Calculated properties

## ThNTe (space group P4/nmm)
r2SCAN+rVV10 results
ρ: 8.79 g/cm3
atomization energy per atom: 6.14 eV atom⁻¹
D(E$_F$): 0.151 per eV per atom

## Zr$_2$MnFe$_3$ intermetallic (space group R$\bar{3}$m), spin-paired calculation
DFT (r2SCAN) results
ρ: 8.23 g/cm3
atomization energy per atom: 4.58 eV atom⁻¹
D(E$_F$): 1.40 per eV per atom

## orthorhombic SmNiO$_3$
r2SCAN+U results
ρ: 7.80 g/cm3
ΔE vs. competing phases: -32 meV/atom

## Ca$_6$Ni$_{16}$P$_7$ (calcium nickel phosphide) (space group Fm$\bar{3}$m)
DFT (r2SCAN) results
ρ: 6.07 g/cm3
ΔE vs. competing phases: 197 meV/atom
atomization energy per atom: 4.33 eV atom⁻¹
D(E$_F$): 0.60 per eV per atom

## KClF$_4$ (space group I4/mcm)
r2SCAN+rVV10 results
ρ: 2.58 g/cm3
ΔE vs. competing phases: -95 meV/atom
atomization energy per atom: 2.56 eV atom⁻¹

## LuYCl$_6$ (lutetium yttrium chloride) (space group Cc)
r2SCAN+rVV10 results
ρ: 3.41 g/cm3
ΔE vs. competing phases: 11 meV/atom
atomization energy per atom: 4.75 eV atom⁻¹

## Li2NiFe2O5 (space group C2/c)
r2SCAN+U results
ρ: 4.91 g/cm3
ΔE vs. competing phases: 4 meV/atom

## Ra$_2$LuTaO$_6$ (radium lutetium tantalum oxide) (space group Fm$\bar{3}$m)
DFT (r2SCAN) results
ρ: 9.88 g/cm3
ΔE vs. competing phases: -96 meV/atom
atomization energy per atom: 6.64 eV atom⁻¹

## RuB$_3$ (ruthenium boride) (space group P$\bar{6}$m2)
DFT (PBEsol) results
ρ: 6.82 g/cm3
D(E$_F$): 0.55 per eV per atom

## GdPdSn intermetallic (space group Pnma)
DFT (PBE) results
ρ: 9.25 g/cm3
ΔE vs. competing phases: 13 meV/atom
atomization energy per atom: 4.43 eV atom⁻¹
D(E$_F$): 0.61 per eV per atom

## MnCoAs (manganese cobalt arsenide) (space group P4/nmm)
DFT (r2SCAN) results
ρ: 7.57 g/cm3
atomization energy per atom: 3.94 eV atom⁻¹
D(E$_F$): 0.466 per eV per atom

## Y$_2$Rh$_3$Sn$_5$ intermetallic (space group Ibam)
DFT (r2SCAN) results
ρ: 8.28 g/cm3
ΔE vs. competing phases: 76 meV/atom
atomization energy per atom: 4.77 eV atom⁻¹
D(E$_F$): 0.42 per eV per atom

## TaAs (tantalum arsenide) (space group I4$_1$md)
r2SCAN+rVV10 results
ρ: 12.35 g/cm3
ΔE vs. competing phases: -65 meV/atom
atomization energy per atom: 6.36 eV atom⁻¹
D(E$_F$): 0.04 per eV per atom

## NiBe$_2$ intermetallic (space group Pnma)
DFT (r2SCAN) results
ρ: 5.03 g/cm3
ΔE vs. competing phases: 2 meV/atom
atomization energy per atom: 4.44 eV atom⁻¹
D(E$_F$): 0.28 per eV per atom

## Pu5Nb2O12 (space group C2/m)
DFT (r2SCAN) results
ρ: 9.70 g/cm3
atomization energy per atom: 6.64 eV atom⁻¹
D(E$_F$): 0.47 per eV per atom

## KCoO$_2$ (potassium cobalt oxide) (space group Pca2$_1$)
r2SCAN+U results
ρ: 3.47 g/cm3
experiment: KCoO2 (tetragonal, P4/nmm): density = 3.65 g/cm³ (powder, directly measured, not X-ray density)